Computed values

- NiAuIn2 [P-3m1, No. 164]: r2SCAN meta-GGA ΔHf -0.22 eV/atom
- Sr2FeSnO6 [I4/m, No. 87]: r²SCAN+U atomic volume 12.4 Å^3/atom